Calculated properties

formula & space group & case & theory & remark & result \\
\hline
Hf2Zr4Ga3O3 & P1 & - & HISS & - & density of states within about 0.4 eV of the Fermi energy 0.467 states/eV per atom; formation energy referenced to the R3m phases of Hf$_{2}$GaO and Zr$_{2}$GaO -2.117 meV atom⁻¹ \\
cubic Cs2NaAlF6 & Fm-3m & -1% biaxial strain in the (001) plane & HSE06 & without LO-TO splitting & highest Γ-point phonon frequency 527 cm^-1 \\
MgLa$_{2}$ & P4/mmm & - & LDA & doubtful: it includes the strain energy of another functional's geometry & E$_{form}$ -0.05 eV/atom \\
Pb$_{4}$GeSe$_{3}$Te$_{2}$ & R3m & - & PBEsol & - & min. optical phonon freq. at Γ (imag. as negative) -46.60 cm^-1 \\
CuIn$_{3}$P$_{2}$S$_{2}$ & P$\bar{4}$m2 & - & HSE06 & without LO-TO splitting & highest Γ-point phonon frequency 348 cm^-1 \\
ordered Mg$_{0.2}$Zn$_{0.8}$S$_{0.8}$Se$_{0.2}$ & R3m & - & rev-vdW-DF2+U & - & computed lowest direct bandgap 1.777 eV \\
NiCu$_{2}$Sn$_{2}$ & P$\bar{6}$m2 & - & PBEsol & without LO-TO splitting & highest Γ-point phonon frequency 249 cm^-1 \\
Cd2Hg3Te5 & R3m & - & r2SCAN+D3(BJ)-ATM+SOC & - & cell volume per atom 34.7 Å^3/atom \\
Hf$_{2}$Zr$_{2}$O & P$\bar{3}$m1 & - & r2SCAN & - & min. optical phonon freq. at Γ (imag. as negative) 49.24 cm^-1 \\
CsRbHOCl & P1 & +0.75% equibiaxial strain in (001) & GW (G0W0 from HSE06) & - & computed lowest direct bandgap 6.100 eV \\
TiNbAlC & P$\bar{3}$m1 & - & HSE06 & - & E$_{form}$ -0.77 eV/atom \\
ordered InGaGeTe$_{2.5}$Se$_{0.5}$ & Amm2 & - & PET-MAD-S 1.6 (machine-learned potential) & - & highest zone-center phonon frequency of the computed cell 184.0 cm^-1 \\
ScAu$_{5}$ & F$\bar{4}$3m & - & PBEsol & - & B$_{0}$ 150 GPa \\
NiAgIn & Imma & - & HSE06 & - & computed E$_{g}$ 0.00 eV \\
TaNb$_{3}$CN & Cm & - & PBEsol & without LO-TO splitting & highest Γ-point phonon frequency 692 cm^-1 \\
CoNi$_{5}$ & P4/mmm & - & MACE-MPA-0 (machine-learned potential) & without LO-TO splitting & highest Γ-point phonon frequency 265 cm^-1 \\
ordered Ba$_{0.8}$Ca$_{0.2}$Te & R$\bar{3}$m & - & r2SCAN & - & ρ 4.902 g/cm³; mean distance to the closest neighbouring atom 3.445 Å; unit-cell edge length a 4.895 Å; unit-cell parameter c 60.11 Å; avg. NN distance at the Ca site (6 neighbors) 3.299 Å \\
SbSeCl & C2/m & +1% equibiaxial strain in (100) & rVV10 & - & cell volume per atom 28.3 Å^3/atom \\
Zn$_{6}$S$_{3}$Se$_{2}$Te & P$\bar{4}$m2 & - & r2SCAN & - & min. optical phonon freq. at Γ (imag. as negative) 46.16 cm^-1; average κ$_{L}$ at 300 K 13.00 W/(m·K); phonon thermal conductivity κ$_{ph}$ in the plane normal to c at 300 K 14.44 W/(m·K); c-axis κ$_{lat}$ at 300 K 10.11 W/(m·K); isotopically pure lattice thermal conductivity κ$_{pure}$ at 300 K, averaged over x, y and z 13.54 W/(m·K) \\
MgPd$_{2}$In$_{3}$ & P6/mmm & - & PET-OMat-S (machine-learned potential) & - & min. optical phonon freq. at Γ (imag. as negative) -66.83 cm^-1 \\
PdNi4AlP & P4/mmm & - & SevenNet-0 (machine-learned potential) & - & cell volume per atom 12.2 Å^3/atom \\
ScNi$_{2}$B$_{2}$ & C2/c & - & r2SCAN & - & ρ(300 K) 84.7 μΩ cm \\
Co4Ni3Pt3Cu2 & I4/mmm & - & WC & - & density of states within about 0.4 eV of the Fermi energy 1.028 states/eV per atom; near-E$_{F}$ spin polarization -53.09 %; largest single-site spin moment (m$_{max}$) 1.827 Bohr magnetons \\
AlP (aluminum phosphide) & P4$_{2}$/mnm & +1.5% equibiaxial strain in (100) & GFN1-xTB (tight binding) & - & E$_{strain}$ 3.107 meV atom⁻¹; average in-plane normal stress (+ tensile, − compressive) 1.510 GPa \\